Computed values

When the Al<sub>2</sub>NP(11-20) surface [R3m] (6.9 Å film) is calculated with TPSS, the electron affinity is 3.7 eV. As measured, GaSe (phase not stated) has an electron affinity of 3.35 eV. We ran PBE+D3(BJ) on a 2D sheet of epsilon-GaSe (4 layers) and found that its electron affinity is 4.1 eV. We ran DFT-LDA on the cubic ZrOS(001) surface (11.3 Å film) and found that its electron affinity is 3.1 eV. In the lab, AlN (wurtzite, P63mc) shows an electron affinity of 1.9 eV (298 K). We ran PBE+D3 on the layered hexagonal AlN(10-10) surface (11.5 Å film) and found that its electron affinity is 2.9 eV.